Calculated properties

trigonal AlLi2K3F9 (P-3m1, #164)
functional: r2SCAN meta-GGA
3p orbital population per K atom (occupied states): 6.0
normalized first moment of the occupied K 3p projected density of states about EF: -9.28 eV
3p orbital population per Al atom (occupied states): 0.5
normalized first moment of the occupied Al 3p projected density of states about EF: -3.07 eV
2p orbital population per F atom (occupied states): 5.7
normalized first moment of the occupied F 2p projected density of states about EF: -1.59 eV